Calculated properties

He trapped at a vacancy of Mo in Mo3Si (space group Pm-3n) (He next to 2 Mo and 4 Si) was studied in DFT-r2SCAN, where its energy quantum of the softest of the three localised helium vibrations with the host held fixed equals 54 meV, its He vibrational energy ħω (middle of three modes, frozen host lattice) equals 65 meV and its highest vibrational mode energy ħω of He (host atoms fixed) equals 65 meV. Within DFT-r2SCAN, He in an interstitial position (He_i) in Ti2N (space group P4_2/mnm, #136) (a further low-energy site, He surrounded by 4 Ti and 4 N, offset 1.93 Å from the closest undisplaced Ti position) is found to have an energy quantum of the softest of the three localised helium vibrations with the host held fixed of 40 meV, a He vibrational energy ħω (middle of three modes, frozen host lattice) of 40 meV and a highest vibrational mode energy ħω of He (host atoms fixed) of 41 meV.